Calculated properties

Within LAK, rock-salt BaO (Fm-3m, cubic) is found to have a C33 of 127 GPa, a C44 of 35.9 GPa and a C66 of 35.9 GPa. Experiment gives BaO (Fm-3m) a C44 of 34.4 GPa (rocksalt).
Within BEEF-vdW, K2SO4 (Pnma) is found to have a modulus of elasticity in shear (isotropic) of 15.2 GPa, a polycrystalline Young's modulus E of 38.8 GPa, an isotropic Poisson's ratio of 0.278, a C11 of 50.5 GPa, a C12 of 19.8 GPa and a C13 of 18.7 GPa. When it is measured, the shear modulus is 17.4 GPa, the Young's modulus is 44.1 GPa and the Poisson's ratio is 0.27.